First-principles data

Q: What does DFT (r2SCAN) give for TlPb2Ta3O10 (space group P4/mmm)?
A: The formation energy per atom is -2.46 eV atom⁻¹.

Task: estimate the DFT (r2SCAN) result for trigonal OsLaSrO6 (space group P-31c).
Answer: formation energy per atom -2.28 eV atom⁻¹

Q: What does DFT (r2SCAN) give for tetragonal ZnTa4Si (space group P4/mcc)?
A: The formation energy per atom is -0.34 eV atom⁻¹.

Task: estimate the DFT (r2SCAN) result for Cs2AgHgF6 (space group I4/mmm).
Answer: formation energy per atom -2.14 eV atom⁻¹

Q: What does DFT (r2SCAN) give for tetragonal Ga2InGe2 (space group I4/mmm)?
A: The formation energy per atom is 0.14 eV atom⁻¹.

Q: What does r2SCAN+rVV10 give for orthorhombic AuCl5 (space group Cmcm)?
A: The formation energy per atom is -0.31 eV atom⁻¹.

Q: What does DFT (r2SCAN) give for trigonal Np2ZnK3O9 (space group P-3m1)?
A: The formation energy per atom is -2.47 eV atom⁻¹.

Q: What does r2SCAN+rVV10 give for monoclinic IrGaSe3 (space group P21/m)?
A: The formation energy per atom is -0.45 eV atom⁻¹.

Task: estimate the r2SCAN+rVV10 result for monoclinic NbRbCsI6 (space group C2).
Answer: formation energy per atom -1.02 eV atom⁻¹

Q: What does DFT (r2SCAN) give for Sc2NbCu (space group P4/mmm)?
A: The formation energy per atom is -0.04 eV atom⁻¹.

Task: estimate the r2SCAN+rVV10 result for orthorhombic ZrI2Br (space group Ama2).
Answer: formation energy per atom -1.26 eV atom⁻¹

Q: What does r2SCAN+rVV10 give for monoclinic TiSeS (space group P21/m)?
A: The formation energy per atom is -1.41 eV atom⁻¹.

Q: What does DFT (r2SCAN) give for monoclinic CrWV3 (space group C2/m)?
A: The formation energy per atom is 0.01 eV atom⁻¹.

Q: What does DFT (r2SCAN) give for tetragonal Os2ErSi2 (space group I4/mmm)?
A: The formation energy per atom is -0.79 eV atom⁻¹.

Task: estimate the DFT (r2SCAN) result for tetragonal Pd6CrMg (space group P4/mmm).
Answer: formation energy per atom -0.32 eV atom⁻¹

Task: estimate the DFT (r2SCAN) result for EuAu2GaAl (space group P4/nmm).
Answer: formation energy per atom -0.71 eV atom⁻¹

Q: What does DFT (r2SCAN) give for MgZrSn (space group P4/nmm)?
A: The formation energy per atom is -0.36 eV atom⁻¹.

Task: estimate the DFT (r2SCAN) result for monoclinic K3PrP2O8 (space group P21/m).
Answer: formation energy per atom -2.80 eV atom⁻¹

Q: What does DFT (r2SCAN) give for trigonal PdCeF6 (space group P-31c)?
A: The formation energy per atom is -2.96 eV atom⁻¹.

Task: estimate the DFT (r2SCAN) result for Sr2Si3 (space group Cmcm).
Answer: formation energy per atom -0.45 eV atom⁻¹

Q: What does DFT (r2SCAN) give for tetragonal ZnNiSc2C (space group P4/mmm)?
A: The formation energy per atom is -0.43 eV atom⁻¹.

Q: What does DFT (r2SCAN) give for tetragonal Ir2RuW3 (space group P4/mmm)?
A: The formation energy per atom is -0.17 eV atom⁻¹.

Task: estimate the DFT (r2SCAN) result for tetragonal Tl3TcSc4 (space group P4/mmm).
Answer: formation energy per atom -0.36 eV atom⁻¹

Q: What does DFT (r2SCAN) give for orthorhombic Co2MgY5 (space group Immm)?
A: The formation energy per atom is 0.06 eV atom⁻¹.

Q: What does DFT (r2SCAN) give for V4WRu (space group P4/mmm)?
A: The formation energy per atom is -0.25 eV atom⁻¹.

Q: What does DFT (r2SCAN) give for monoclinic CuPt3Ta (space group C2/c)?
A: The formation energy per atom is -0.56 eV atom⁻¹.

Task: estimate the r2SCAN+U result for orthorhombic Co5LiF12 (space group Cmmm).
Answer: formation energy per atom -2.40 eV atom⁻¹

Task: estimate the r2SCAN+rVV10 result for CuAsBrCl6 (space group P1).
Answer: formation energy per atom -0.62 eV atom⁻¹

Q: What does DFT (r2SCAN) give for orthorhombic GaZn2Mg3 (space group Cmmm)?
A: The formation energy per atom is -0.08 eV atom⁻¹.

Task: estimate the r2SCAN+rVV10 result for Mn2TaTe3 (space group P21/m).
Answer: formation energy per atom -0.37 eV atom⁻¹

Q: What does DFT (r2SCAN) give for Y2TaCo2 (space group Immm)?
A: The formation energy per atom is -0.03 eV atom⁻¹.

Task: estimate the r2SCAN+rVV10 result for monoclinic C18H9Cl2F3N4O (space group P21).
Answer: formation energy per atom -0.18 eV atom⁻¹